Relaxed structures from a DFT study of Pd2Si (P-62m); Fe2P-type structure, in tension along [2-1-10]

They can include metastable forms, forms that only their symmetry keeps from distorting, and reference structures, such as a clean host or a free molecule. Many lattices were held, and may come from another functional.

The crystal (Pd2Si), relaxed in r2SCAN with its tensile strain held at 1% and its other strains free:
{"group": "Amm2", "cell": {"a": 3.479, "b": 11.179, "c": 6.541}, "sites": [["Pd", "2a", 0, 0, 0.2659], ["Pd", "2b", 0.5, 0, 0.6068], ["Pd", "4d", 0, 0.1325, 0.8678], ["Pd", "4e", 0.5, 0.1974, 0.1941], ["Si", "2b", 0.5, 0, 0.0008], ["Si", "4d", 0, 0.1663, 0.5013]]}

The crystal (Pd2Si), relaxed in r2SCAN with its tensile strain held at 2.5% and its other strains free:
{"group": "Amm2", "cell": {"a": 3.458, "b": 11.109, "c": 6.638}, "sites": [["Pd", "2a", 0, 0, 0.268], ["Pd", "2b", 0.5, 0, 0.6073], ["Pd", "4d", 0, 0.1326, 0.8684], ["Pd", "4e", 0.5, 0.199, 0.1891], ["Si", "2b", 0.5, 0, 0.0028], ["Si", "4d", 0, 0.1659, 0.5034]]}

The crystal (Pd2Si), relaxed in r2SCAN with its tensile strain held at 5% and its other strains free:
{"group": "Amm2", "cell": {"a": 3.43, "b": 10.992, "c": 6.8}, "sites": [["Pd", "2a", 0, 0, 0.2715], ["Pd", "2b", 0.5, 0, 0.6079], ["Pd", "4d", 0, 0.133, 0.8691], ["Pd", "4e", 0.5, 0.2014, 0.1816], ["Si", "2b", 0.5, 0, 0.0059], ["Si", "4d", 0, 0.1649, 0.5067]]}

The crystal (Pd2Si), relaxed in r2SCAN with its tensile strain held at 7.5% and its other strains free:
{"group": "Amm2", "cell": {"a": 3.397, "b": 10.9, "c": 6.962}, "sites": [["Pd", "2a", 0, 0, 0.2753], ["Pd", "2b", 0.5, 0, 0.6085], ["Pd", "4d", 0, 0.1335, 0.8692], ["Pd", "4e", 0.5, 0.203, 0.1756], ["Si", "2b", 0.5, 0, 0.0088], ["Si", "4d", 0, 0.1643, 0.5089]]}

The crystal (Pd2Si), relaxed in r2SCAN with its tensile strain held at 10% and its other strains free:
{"group": "Amm2", "cell": {"a": 3.352, "b": 10.848, "c": 7.124}, "sites": [["Pd", "2a", 0, 0, 0.2797], ["Pd", "2b", 0.5, 0, 0.6089], ["Pd", "4d", 0, 0.1342, 0.8689], ["Pd", "4e", 0.5, 0.2038, 0.1712], ["Si", "2b", 0.5, 0, 0.0116], ["Si", "4d", 0, 0.164, 0.5099]]}

The crystal (Pd2Si), relaxed in r2SCAN with its tensile strain held at 12.5% and its other strains free:
{"group": "Amm2", "cell": {"a": 3.308, "b": 10.804, "c": 7.286}, "sites": [["Pd", "2a", 0, 0, 0.2838], ["Pd", "2b", 0.5, 0, 0.609], ["Pd", "4d", 0, 0.1347, 0.8685], ["Pd", "4e", 0.5, 0.2041, 0.168], ["Si", "2b", 0.5, 0, 0.0142], ["Si", "4d", 0, 0.1639, 0.51]]}

The crystal (Pd2Si), relaxed in r2SCAN with its tensile strain held at 15% and its other strains free:
{"group": "Amm2", "cell": {"a": 3.243, "b": 10.804, "c": 7.448}, "sites": [["Pd", "2a", 0, 0, 0.2883], ["Pd", "2b", 0.5, 0, 0.6093], ["Pd", "4d", 0, 0.135, 0.8681], ["Pd", "4e", 0.5, 0.204, 0.1659], ["Si", "2b", 0.5, 0, 0.0177], ["Si", "4d", 0, 0.1643, 0.5083]]}

The crystal (Pd2Si), relaxed in r2SCAN with its tensile strain held at 13.75% and its other strains free:
{"group": "Amm2", "cell": {"a": 3.28, "b": 10.794, "c": 7.367}, "sites": [["Pd", "2a", 0, 0, 0.2858], ["Pd", "2b", 0.5, 0, 0.609], ["Pd", "4d", 0, 0.1348, 0.8685], ["Pd", "4e", 0.5, 0.2042, 0.1668], ["Si", "2b", 0.5, 0, 0.0159], ["Si", "4d", 0, 0.164, 0.5094]]}

The crystal (Pd2Si), relaxed in r2SCAN with its tensile strain held at 17.5% and its other strains free:
{"group": "Amm2", "cell": {"a": 3.16, "b": 10.84, "c": 7.61}, "sites": [["Pd", "2a", 0, 0, 0.2922], ["Pd", "2b", 0.5, 0, 0.6092], ["Pd", "4d", 0, 0.1346, 0.8682], ["Pd", "4e", 0.5, 0.2041, 0.1647], ["Si", "2b", 0.5, 0, 0.0233], ["Si", "4d", 0, 0.165, 0.5047]]}

The crystal (Pd2Si), relaxed in r2SCAN with its tensile strain held at 14.3% and its other strains free:
{"group": "Amm2", "cell": {"a": 3.265, "b": 10.796, "c": 7.402}, "sites": [["Pd", "2a", 0, 0, 0.2867], ["Pd", "2b", 0.5, 0, 0.6091], ["Pd", "4d", 0, 0.1348, 0.8684], ["Pd", "4e", 0.5, 0.2043, 0.1665], ["Si", "2b", 0.5, 0, 0.0168], ["Si", "4d", 0, 0.1641, 0.5089]]}

The crystal (Pd2Si), relaxed in PBEsol with its tensile strain held at 1% and its other strains free:
{"group": "Amm2", "cell": {"a": 3.428, "b": 11.175, "c": 6.533}, "sites": [["Pd", "2a", 0, 0, 0.2664], ["Pd", "2b", 0.5, 0, 0.607], ["Pd", "4d", 0, 0.1328, 0.8673], ["Pd", "4e", 0.5, 0.1971, 0.1945], ["Si", "2b", 0.5, 0, 0.0008], ["Si", "4d", 0, 0.1664, 0.501]]}

The crystal (Pd2Si), relaxed in PBEsol with its tensile strain held at 2.5% and its other strains free:
{"group": "Amm2", "cell": {"a": 3.398, "b": 11.132, "c": 6.63}, "sites": [["Pd", "2a", 0, 0, 0.2686], ["Pd", "2b", 0.5, 0, 0.6075], ["Pd", "4d", 0, 0.1331, 0.8673], ["Pd", "4e", 0.5, 0.1978, 0.191], ["Si", "2b", 0.5, 0, 0.0025], ["Si", "4d", 0, 0.1661, 0.5024]]}

The crystal (Pd2Si), relaxed in PBEsol with its tensile strain held at 5% and its other strains free:
{"group": "Amm2", "cell": {"a": 3.342, "b": 11.083, "c": 6.792}, "sites": [["Pd", "2a", 0, 0, 0.2728], ["Pd", "2b", 0.5, 0, 0.6082], ["Pd", "4d", 0, 0.1336, 0.8669], ["Pd", "4e", 0.5, 0.1985, 0.1857], ["Si", "2b", 0.5, 0, 0.0055], ["Si", "4d", 0, 0.1658, 0.5042]]}

The crystal (Pd2Si), relaxed in PBEsol with its tensile strain held at 7.5% and its other strains free:
{"group": "Amm2", "cell": {"a": 3.286, "b": 11.044, "c": 6.954}, "sites": [["Pd", "2a", 0, 0, 0.2777], ["Pd", "2b", 0.5, 0, 0.6089], ["Pd", "4d", 0, 0.1341, 0.8663], ["Pd", "4e", 0.5, 0.1991, 0.1806], ["Si", "2b", 0.5, 0, 0.0089], ["Si", "4d", 0, 0.1657, 0.5053]]}

The crystal (Pd2Si), relaxed in PBEsol with its tensile strain held at 10% and its other strains free:
{"group": "Amm2", "cell": {"a": 3.235, "b": 11.004, "c": 7.115}, "sites": [["Pd", "2a", 0, 0, 0.2822], ["Pd", "2b", 0.5, 0, 0.6091], ["Pd", "4d", 0, 0.1345, 0.8658], ["Pd", "4e", 0.5, 0.1995, 0.1767], ["Si", "2b", 0.5, 0, 0.0123], ["Si", "4d", 0, 0.1657, 0.5057]]}

The crystal (Pd2Si), relaxed in PBEsol with its tensile strain held at 11.25% and its other strains free:
{"group": "Amm2", "cell": {"a": 3.203, "b": 10.998, "c": 7.196}, "sites": [["Pd", "2a", 0, 0, 0.2845], ["Pd", "2b", 0.5, 0, 0.6092], ["Pd", "4d", 0, 0.1346, 0.8656], ["Pd", "4e", 0.5, 0.1996, 0.175], ["Si", "2b", 0.5, 0, 0.0142], ["Si", "4d", 0, 0.1658, 0.5054]]}

The crystal (Pd2Si), relaxed in PBEsol with its tensile strain held at 15% and its other strains free:
{"group": "Amm2", "cell": {"a": 3.099, "b": 11.009, "c": 7.439}, "sites": [["Pd", "2a", 0, 0, 0.2914], ["Pd", "2b", 0.5, 0, 0.6096], ["Pd", "4d", 0, 0.1346, 0.865], ["Pd", "4e", 0.5, 0.1997, 0.1712], ["Si", "2b", 0.5, 0, 0.021], ["Si", "4d", 0, 0.1665, 0.5028]]}

The crystal (Pd2Si), relaxed in PBEsol with its tensile strain held at 17.5% and its other strains free:
{"group": "Amm2", "cell": {"a": 3.042, "b": 10.988, "c": 7.601}, "sites": [["Pd", "2a", 0, 0, 0.2942], ["Pd", "2b", 0.5, 0, 0.6095], ["Pd", "4d", 0, 0.134, 0.8658], ["Pd", "4e", 0.5, 0.2008, 0.1692], ["Si", "2b", 0.5, 0, 0.0259], ["Si", "4d", 0, 0.1668, 0.5002]]}

The crystal (Pd2Si), relaxed in PBEsol with its tensile strain held at 12.5% and its other strains free:
{"group": "Amm2", "cell": {"a": 3.167, "b": 11.008, "c": 7.277}, "sites": [["Pd", "2a", 0, 0, 0.2869], ["Pd", "2b", 0.5, 0, 0.6092], ["Pd", "4d", 0, 0.1347, 0.8654], ["Pd", "4e", 0.5, 0.1995, 0.1737], ["Si", "2b", 0.5, 0, 0.0162], ["Si", "4d", 0, 0.166, 0.5047]]}

The crystal (Pd2Si), relaxed in RPBE with its tensile strain held at 1% and its other strains free:
{"group": "Amm2", "cell": {"a": 3.524, "b": 11.34, "c": 6.635}, "sites": [["Pd", "2a", 0, 0, 0.266], ["Pd", "2b", 0.5, 0, 0.6064], ["Pd", "4d", 0, 0.1325, 0.8679], ["Pd", "4e", 0.5, 0.1977, 0.1941], ["Si", "2b", 0.5, 0, 0.001], ["Si", "4d", 0, 0.1664, 0.5013]]}

The crystal (Pd2Si), relaxed in RPBE with its tensile strain held at 2.5% and its other strains free:
{"group": "Amm2", "cell": {"a": 3.502, "b": 11.272, "c": 6.734}, "sites": [["Pd", "2a", 0, 0, 0.2681], ["Pd", "2b", 0.5, 0, 0.6067], ["Pd", "4d", 0, 0.1326, 0.8684], ["Pd", "4e", 0.5, 0.1991, 0.1894], ["Si", "2b", 0.5, 0, 0.0028], ["Si", "4d", 0, 0.1659, 0.5034]]}

The crystal (Pd2Si), relaxed in RPBE with its tensile strain held at 5% and its other strains free:
{"group": "Amm2", "cell": {"a": 3.47, "b": 11.159, "c": 6.898}, "sites": [["Pd", "2a", 0, 0, 0.2718], ["Pd", "2b", 0.5, 0, 0.6071], ["Pd", "4d", 0, 0.1329, 0.869], ["Pd", "4e", 0.5, 0.2013, 0.182], ["Si", "2b", 0.5, 0, 0.0062], ["Si", "4d", 0, 0.1652, 0.5064]]}

The crystal (Pd2Si), relaxed in RPBE with its tensile strain held at 7.5% and its other strains free:
{"group": "Amm2", "cell": {"a": 3.433, "b": 11.077, "c": 7.062}, "sites": [["Pd", "2a", 0, 0, 0.2757], ["Pd", "2b", 0.5, 0, 0.6075], ["Pd", "4d", 0, 0.1334, 0.8692], ["Pd", "4e", 0.5, 0.2028, 0.1763], ["Si", "2b", 0.5, 0, 0.0092], ["Si", "4d", 0, 0.1646, 0.5084]]}

The crystal (Pd2Si), relaxed in RPBE with its tensile strain held at 10% and its other strains free:
{"group": "Amm2", "cell": {"a": 3.386, "b": 11.028, "c": 7.226}, "sites": [["Pd", "2a", 0, 0, 0.2798], ["Pd", "2b", 0.5, 0, 0.6078], ["Pd", "4d", 0, 0.1339, 0.869], ["Pd", "4e", 0.5, 0.2035, 0.172], ["Si", "2b", 0.5, 0, 0.0122], ["Si", "4d", 0, 0.1644, 0.5091]]}

The crystal (Pd2Si), relaxed in RPBE with its tensile strain held at 12.5% and its other strains free:
{"group": "Amm2", "cell": {"a": 3.34, "b": 10.986, "c": 7.391}, "sites": [["Pd", "2a", 0, 0, 0.2838], ["Pd", "2b", 0.5, 0, 0.6079], ["Pd", "4d", 0, 0.1343, 0.8689], ["Pd", "4e", 0.5, 0.204, 0.1687], ["Si", "2b", 0.5, 0, 0.0153], ["Si", "4d", 0, 0.1644, 0.5089]]}

The crystal (Pd2Si), relaxed in RPBE with its tensile strain held at 15% and its other strains free:
{"group": "Amm2", "cell": {"a": 3.271, "b": 10.994, "c": 7.555}, "sites": [["Pd", "2a", 0, 0, 0.2883], ["Pd", "2b", 0.5, 0, 0.608], ["Pd", "4d", 0, 0.1344, 0.8687], ["Pd", "4e", 0.5, 0.204, 0.1668], ["Si", "2b", 0.5, 0, 0.0191], ["Si", "4d", 0, 0.1648, 0.5069]]}

The crystal (Pd2Si), relaxed in RPBE with its tensile strain held at 17.5% and its other strains free:
{"group": "Amm2", "cell": {"a": 3.195, "b": 11.01, "c": 7.719}, "sites": [["Pd", "2a", 0, 0, 0.2921], ["Pd", "2b", 0.5, 0, 0.6083], ["Pd", "4d", 0, 0.1342, 0.8689], ["Pd", "4e", 0.5, 0.2042, 0.1652], ["Si", "2b", 0.5, 0, 0.0242], ["Si", "4d", 0, 0.1653, 0.5036]]}

The crystal (Pd2Si), relaxed in RPBE with its tensile strain held at 13.75% and its other strains free:
{"group": "Amm2", "cell": {"a": 3.31, "b": 10.981, "c": 7.473}, "sites": [["Pd", "2a", 0, 0, 0.2859], ["Pd", "2b", 0.5, 0, 0.6079], ["Pd", "4d", 0, 0.1343, 0.8689], ["Pd", "4e", 0.5, 0.2042, 0.1676], ["Si", "2b", 0.5, 0, 0.0171], ["Si", "4d", 0, 0.1645, 0.5081]]}
